At the transition-state theory on r2SCAN+rVV10 level, a single Ru adatom on Ir(100) (remark: this method missed its lab check on barriers) shows a jump rate per path along the easiest diffusion direction at 25 °C of 7.2e-08 s⁻¹, a jump rate per path along the easiest diffusion direction at 100 °C of 0.00063 s⁻¹, a jump rate per path along the easiest diffusion direction at 250 °C of 20 s⁻¹ and a jump rate per path along the easiest diffusion direction at 400 °C of 6100 s⁻¹.
According to transition-state theory on RPBE with r2SCAN+rVV10's prefactor, a F monomer on Cu(100) (remark: the same calculation in r2SCAN+rVV10 missed its lab check on barriers) has a jump rate per path along the easiest diffusion direction at 25 °C of 6.9e+10 s⁻¹.
At the transition-state theory on r2SCAN+rVV10 level, a single Mo adatom on Ag(1 ML, pseudomorphic)/Ru(0001) (remark: not checked against measurements; the added element's arrangement is assumed; only a scale, as the barrier is under 3 kT) shows a jump rate per path along the easiest diffusion direction at 25 °C of 5.2e+11 s⁻¹, a jump rate per path along the easiest diffusion direction at 100 °C of 6.1e+11 s⁻¹, a jump rate per path along the easiest diffusion direction at 250 °C of 7.3e+11 s⁻¹ and a jump rate per path along the easiest diffusion direction at 400 °C of 8.1e+11 s⁻¹.
According to transition-state theory on r2SCAN+rVV10, a C monomer on Ta(110) (remark: this method missed its lab check on barriers; the saddle lies beneath the surface) has a jump rate per path along the easiest diffusion direction at 25 °C of 3.4e-16 s⁻¹, a jump rate per path along the easiest diffusion direction at 100 °C of 1.8e-10 s⁻¹, a jump rate per path along the easiest diffusion direction at 250 °C of 0.00064 s⁻¹ and a jump rate per path along the easiest diffusion direction at 400 °C of 2.7 s⁻¹.
At the transition-state theory on RPBE with r2SCAN+rVV10's prefactor level, a single Ru adatom on a coherently strained Ag bilayer on a substrate of W(110) (remark: not checked against measurements; a lower route may have been missed; a lower site may have been missed; the adatom is partly embedded, or the surface buckles under it; probably depends on the cell's size; the added element's arrangement is assumed) shows a jump rate per path along the easiest diffusion direction at 25 °C of 1e+07 s⁻¹, a jump rate per path along the easiest diffusion direction at 100 °C of 1.2e+08 s⁻¹, a jump rate per path along the easiest diffusion direction at 250 °C of 2.2e+09 s⁻¹ and a jump rate per path along the easiest diffusion direction at 400 °C of 1.1e+10 s⁻¹.
According to transition-state theory on rev-vdW-DF2, Ru/TiN(111) (Ti-terminated, clean), single adatom (remark: the same calculation in r2SCAN+rVV10 missed its lab check on barriers; the program warned about an electronic state) has a jump rate per path along the easiest diffusion direction at 25 °C of 1.3e+08 s⁻¹, a jump rate per path along the easiest diffusion direction at 100 °C of 9.1e+08 s⁻¹, a jump rate per path along the easiest diffusion direction at 250 °C of 8.1e+09 s⁻¹ and a jump rate per path along the easiest diffusion direction at 400 °C of 2.7e+10 s⁻¹.
According to transition-state theory on rev-vdW-DF2 with r2SCAN+rVV10's prefactor, an isolated sulfur atom adsorbed on the graphene basal plane (remark: the same calculation in r2SCAN+rVV10 missed its lab check on barriers) has a jump rate per path along the easiest diffusion direction at 25 °C of 5.1e+08 s⁻¹, a jump rate per path along the easiest diffusion direction at 100 °C of 4.1e+09 s⁻¹, a jump rate per path along the easiest diffusion direction at 250 °C of 4.4e+10 s⁻¹ and a jump rate per path along the easiest diffusion direction at 400 °C of 1.6e+11 s⁻¹.
At the transition-state theory on PBEsol level, a single Rh adatom on Rh(111) with Zr in a quarter of its top layer (remark: not checked against measurements; the added element's arrangement is assumed) shows a jump rate per path along the easiest diffusion direction at 25 °C of 160000 s⁻¹, a jump rate per path along the easiest diffusion direction at 100 °C of 4.4e+06 s⁻¹, a jump rate per path along the easiest diffusion direction at 250 °C of 1.8e+08 s⁻¹ and a jump rate per path along the easiest diffusion direction at 400 °C of 1.4e+09 s⁻¹.
According to transition-state theory on PBEsol with r2SCAN+rVV10's prefactor, a single Mn adatom on monolayer MoS₂ (remark: the same calculation in r2SCAN+rVV10 missed its lab check on barriers; assumes that the spin changes freely along the path; functionals disagree on its spin) has a jump rate per path along the easiest diffusion direction at 25 °C of 38 s⁻¹, a jump rate per path along the easiest diffusion direction at 100 °C of 6300 s⁻¹, a jump rate per path along the easiest diffusion direction at 250 °C of 2.1e+06 s⁻¹ and a jump rate per path along the easiest diffusion direction at 400 °C of 5.4e+07 s⁻¹.
According to transition-state theory on r2SCAN+rVV10, a single Mo adatom on monolayer h-BN (remark: this method missed its lab check on barriers; the prefactor is assumed, and may be tenfold off; only a scale, as the barrier is under 3 kT) has a jump rate per path along the easiest diffusion direction at 25 °C of 5.7e+12 s⁻¹, a jump rate per path along the easiest diffusion direction at 100 °C of 7.3e+12 s⁻¹, a jump rate per path along the easiest diffusion direction at 250 °C of 1e+13 s⁻¹ and a jump rate per path along the easiest diffusion direction at 400 °C of 1.4e+13 s⁻¹.
At the transition-state theory on RPBE with PBEsol's prefactor level, an isolated Cu adatom on Mo(110) whose top layer contains Cr at a fraction of 1/4 (remark: not checked against measurements; the added element's arrangement is assumed) shows a jump rate per path along the easiest diffusion direction at 25 °C of 8.7e+06 s⁻¹, a jump rate per path along the easiest diffusion direction at 100 °C of 1e+08 s⁻¹, a jump rate per path along the easiest diffusion direction at 250 °C of 1.7e+09 s⁻¹ and a jump rate per path along the easiest diffusion direction at 400 °C of 8.2e+09 s⁻¹.
According to transition-state theory on rev-vdW-DF2 with r2SCAN+rVV10's prefactor, a single Mo adatom on monolayer MoSe₂ (remark: the same calculation in r2SCAN+rVV10 missed its lab check on barriers; assumes that the spin changes freely along the path; functionals disagree on its spin) has a jump rate per path along the easiest diffusion direction at 25 °C of 2.3e+07 s⁻¹, a jump rate per path along the easiest diffusion direction at 100 °C of 2.4e+08 s⁻¹, a jump rate per path along the easiest diffusion direction at 250 °C of 3.3e+09 s⁻¹ and a jump rate per path along the easiest diffusion direction at 400 °C of 1.4e+10 s⁻¹.
According to transition-state theory on r2SCAN+rVV10, a single Al adatom on Si(100)-(2×1), with one Cl on each dimer atom (remark: this method missed its lab check on barriers; a lower site between the capping atoms may have been missed; may depend on the cell and k-mesh) has a jump rate per path along the easiest diffusion direction at 25 °C of 610000 s⁻¹, a jump rate per path along the easiest diffusion direction at 100 °C of 1.1e+07 s⁻¹, a jump rate per path along the easiest diffusion direction at 250 °C of 3e+08 s⁻¹ and a jump rate per path along the easiest diffusion direction at 400 °C of 1.9e+09 s⁻¹.
At the transition-state theory on r2SCAN+rVV10 with RPBE's prefactor level, an isolated Ru adatom on Co(0001) whose top layer contains Ni at a fraction of 1/4 (remark: not checked against measurements; the added element's arrangement is assumed; only a scale, as the barrier is under 3 kT) shows a jump rate per path along the easiest diffusion direction at 400 °C of 1.6e+11 s⁻¹.
At the transition-state theory on r2SCAN+rVV10 with rev-vdW-DF2's prefactor level, a single H adatom on bare tetragonal W2N(001), of the β-Mo2N type (remark: this method missed its lab check on barriers; the slab's magnetism may be an artefact; the surface is metastable, as it has a lower form) shows a jump rate per path along the easiest diffusion direction at 25 °C of 3e+07 s⁻¹, a jump rate per path along the easiest diffusion direction at 100 °C of 4e+08 s⁻¹, a jump rate per path along the easiest diffusion direction at 250 °C of 8e+09 s⁻¹ and a jump rate per path along the easiest diffusion direction at 400 °C of 4.3e+10 s⁻¹.
At the transition-state theory on PBEsol with r2SCAN+rVV10's prefactor level, a Cu monomer on Au(111) (remark: the same calculation in r2SCAN+rVV10 missed its lab check on barriers; only a scale, as the barrier is under 3 kT) shows a jump rate per path along the easiest diffusion direction at 400 °C of 2.5e+11 s⁻¹.